monoclinic Ag3P11 (Cm, no. 8), Sn-for-P substitution (site 5 of 7), sublattice concentration 1/22 / DFT (r2SCAN) / lattice parameter a: 13.26 Å / length of lattice vector b: 7.625 Å / unit-cell edge length c: 6.711 Å / mean dopant–neighbour distance over the 4 closest atoms: 2.618 Å / relative change in volume per atom: 2.168 %
monoclinic Ba4SrAu (P21/m, no. 11) / DFT (r2SCAN) / lattice parameter a: 7.120 Å / length of lattice vector b: 8.736 Å / unit-cell edge length c: 10.67 Å / crystal density: 4.254 g cm⁻³ / avg. NN distance r_NN: 3.444 Å / cell angle beta (conventional cell): 101.2 °
orthorhombic CaGeO3 perovskite, In-for-Ge substitution, sublattice concentration 1/8 / DFT (r2SCAN) / lattice parameter a: 5.365 Å / length of lattice vector b: 7.539 Å / unit-cell edge length c: 5.321 Å / mean dopant–neighbour distance over the 6 closest atoms: 2.089 Å / relative change in volume per atom: 3.900 %
orthorhombic Zr2Ni2In (Cmmm, no. 65) / DFT (r2SCAN) / lattice parameter a: 3.929 Å / length of lattice vector b: 13.51 Å / unit-cell edge length c: 3.321 Å / crystal density: 7.811 g cm⁻³ / avg. NN distance r_NN: 2.577 Å / shortest interatomic contact: 2.462 Å
orthorhombic MnSe (Amm2, no. 38), As-for-Se substitution (5-fold site), sublattice concentration 1/12 / DFT (r2SCAN) / lattice parameter a: 3.776 Å / length of lattice vector b: 11.59 Å / unit-cell edge length c: 6.415 Å / mean dopant–neighbour distance over the 5 closest atoms: 2.572 Å / relative change in volume per atom: -1.785 %
tetragonal Y5PdTe4 (I4/m, no. 87) / DFT (r2SCAN) / lattice parameter a: 9.660 Å / unit-cell edge length c: 6.157 Å / crystal density: 6.135 g cm⁻³ / avg. NN distance r_NN: 2.928 Å / shortest interatomic contact: 2.765 Å
trigonal W3ReS7Se (P3m1, no. 156), F-for-S substitution (site 7 of 7), sublattice concentration 1/21 / r2SCAN+D3(BJ) / lattice parameter a: 3.155 Å / unit-cell edge length c: 24.93 Å / mean dopant–neighbour distance over the 3 closest atoms: 2.281 Å / relative change in volume per atom: -1.202 %
monoclinic ZnTiNb2O8 (P2, no. 3), In-for-Zn substitution, sublattice concentration 1/4 / DFT (r2SCAN) / lattice parameter a: 4.712 Å / length of lattice vector b: 5.696 Å / unit-cell edge length c: 4.996 Å / mean dopant–neighbour distance over the 4 closest atoms: 2.113 Å / relative change in volume per atom: 1.210 %
PbZrO3 (Imma), Cu substituting for Pb, 1 in 8 / DFT (r2SCAN) / lattice parameter a: 5.854 Å / length of lattice vector b: 8.143 Å / unit-cell edge length c: 5.823 Å / mean dopant–neighbour distance over the 5 closest atoms: 2.353 Å / relative change in volume per atom: -1.929 %
TaNbW2 (P4/mmm) / DFT (r2SCAN) / lattice parameter a: 3.225 Å / unit-cell edge length c: 6.461 Å
NbWSi2C4 (P3m1), B substituting for C (next to 1 Si and 3 W), 1 in 16 / DFT (r2SCAN) / lattice parameter a: 3.157 Å / unit-cell edge length c: 11.08 Å / mean dopant–neighbour distance over the 4 closest atoms: 2.095 Å / relative change in volume per atom: 0.911 %
tetragonal TiVSi (P4/nmm, no. 129) / DFT (r2SCAN) / lattice parameter a: 3.530 Å / unit-cell edge length c: 6.940 Å / crystal density: 4.873 g cm⁻³ / avg. NN distance r_NN: 2.540 Å / mean separation ⟨d⟩ between titanium and its 5 closest neighbors: 2.595 Å
trigonal TaTi2C3 (P-3m1, no. 164), B-for-C substitution (next to 3 Ta and 3 Ti), sublattice concentration 1/12 / DFT (r2SCAN) / lattice parameter a: 3.107 Å / unit-cell edge length c: 7.586 Å / mean dopant–neighbour distance over the 6 closest atoms: 2.222 Å / relative change in volume per atom: 0.787 %
monoclinic RbIn5S8 (C2/m, no. 12), Cl-for-S substitution (site 4 of 4), sublattice concentration 1/16 / DFT (r2SCAN) / lattice parameter a: 19.38 Å / length of lattice vector b: 3.850 Å / unit-cell edge length c: 9.576 Å / mean dopant–neighbour distance over the 3 closest atoms: 2.844 Å / relative change in volume per atom: 1.746 %
In3GaPAs3 (Cm) / hybrid DFT (HSE06) / lattice parameter a: 13.95 Å / length of lattice vector b: 4.207 Å / unit-cell edge length c: 7.284 Å / crystal density: 5.282 g cm⁻³ / avg. NN distance r_NN: 2.520 Å / cell angle beta (conventional cell): 99.88 °
BaPbHf2O6 (Amm2), In substituting for Pb, 1 in 4 / hybrid DFT (HSE06) / lattice parameter a: 8.280 Å / length of lattice vector b: 5.861 Å / unit-cell edge length c: 5.938 Å / average distance from the impurity site to its closest neighbour: 2.232 Å / relative change in volume per atom: -0.398 %
RbBr2Cl (P-1), I substituting for Br (4-fold site), 1 in 12 / DFT (PBEsol) / lattice parameter a: 6.157 Å / length of lattice vector b: 7.522 Å / unit-cell edge length c: 8.720 Å / mean dopant–neighbour distance over the 2 closest atoms: 2.636 Å / relative change in volume per atom: 2.894 %
Ta3Sn (Pm-3n), Zn substituting for Ta, 1 in 24 / DFT (r2SCAN) / lattice parameter a: 5.287 Å / mean dopant–neighbour distance over the 14 closest atoms: 3.098 Å / relative change in volume per atom: -0.330 %
SbSeO, S-for-Sb substitution in a sheet, sublattice concentration 1/10 / DFT (PBEsol) / lattice parameter a: 3.716 Å / length of lattice vector b: 14.63 Å / geometric thickness (center to center of the outermost atoms): 2.278 Å / mean dopant–neighbour distance over the 3 closest atoms: 2.218 Å / ΔA_atom/A_atom: 1.350 %
Ca2MnI6, Cu substituting for Mn in a sheet, 1 in 4 / DFT (r2SCAN) / lattice parameter a: 7.609 Å / geometric thickness (center to center of the outermost atoms): 3.451 Å / mean dopant–neighbour distance over the 6 closest atoms: 2.861 Å / ΔA_atom/A_atom: -0.425 %
NiAs-type MgTe (P63/mmc), Rh substituting for Mg, 1 in 18 / DFT (r2SCAN) / lattice parameter a: 4.196 Å / unit-cell edge length c: 6.793 Å / mean dopant–neighbour distance over the 6 closest atoms: 2.857 Å / relative change in volume per atom: -1.371 %
tetragonal BaIr2BAs (I4mm, no. 107), P-for-As substitution, sublattice concentration 1/5 / DFT (r2SCAN) / lattice parameter a: 3.984 Å / unit-cell edge length c: 12.13 Å / mean dopant–neighbour distance over the 4 closest atoms: 2.331 Å / relative change in volume per atom: -0.758 %
MgY2Pt3Ge4 (P-4m2) / DFT (r2SCAN) / lattice parameter a: 4.110 Å / unit-cell edge length c: 11.06 Å
orthorhombic BaTiO3 (C2221, no. 20), Y-for-Ba substitution (site 1 of 2), sublattice concentration 1/6 / DFT (r2SCAN) / lattice parameter a: 5.734 Å / length of lattice vector b: 9.871 Å / unit-cell edge length c: 13.97 Å / relative change in volume per atom: -1.093 %
monoclinic Mg2Co2Ge (C2/m, no. 12), As-for-Ge substitution, sublattice concentration 1/6 / DFT (PBEsol) / lattice parameter a: 8.318 Å / length of lattice vector b: 8.317 Å / unit-cell edge length c: 4.194 Å / mean dopant–neighbour distance over the 4 closest atoms: 2.250 Å / relative change in volume per atom: -0.019 %
rhombohedral SbI3 (R-3, no. 148) / r2SCAN+D3(BJ) / lattice parameter a: 7.446 Å / unit-cell edge length c: 20.82 Å [measured: a = 7.48 Å (BiI3 type)]
ZrIrPt2 (P4/mmm) / DFT (r2SCAN) / lattice parameter a: 3.967 Å / unit-cell edge length c: 4.052 Å
monoclinic Y2Hf4C3N3 (P2/m, no. 10) / DFT (r2SCAN) / lattice parameter a: 5.721 Å / length of lattice vector b: 3.308 Å / unit-cell edge length c: 8.215 Å / crystal density: 10.36 g cm⁻³ / avg. NN distance r_NN: 2.303 Å / cell angle beta (conventional cell): 90.10 °
orthorhombic ordered W0.5Mo0.5SSe (Pmm2, no. 25) / r2SCAN+rVV10 / lattice parameter a: 3.235 Å / length of lattice vector b: 12.79 Å / unit-cell edge length c: 5.604 Å
monoclinic Ca3Ga2Ge4 (C2/m, no. 12), In-for-Ge substitution (next to 1 Ga and 2 Ge), sublattice concentration 1/12 / DFT (r2SCAN) / lattice parameter a: 11.95 Å / length of lattice vector b: 4.102 Å / unit-cell edge length c: 8.792 Å / mean dopant–neighbour distance over the 3 closest atoms: 2.680 Å / relative change in volume per atom: 1.669 %
Chevrel-phase KMo6S8, Cl-for-S substitution (3-fold site), sublattice concentration 1/16 / DFT (r2SCAN) / lattice parameter a: 9.372 Å / unit-cell edge length c: 11.69 Å / mean dopant–neighbour distance over the 3 closest atoms: 2.473 Å / relative change in volume per atom: 0.506 %
triclinic ordered PbS0.125Te0.875 (P-1, no. 2), In-for-Pb substitution (site 2 of 4), sublattice concentration 1/16 / DFT (r2SCAN) / lattice parameter a: 4.555 Å / length of lattice vector b: 7.895 Å / unit-cell edge length c: 15.78 Å / mean dopant–neighbour distance over the 6 closest atoms: 3.157 Å / relative change in volume per atom: -0.897 %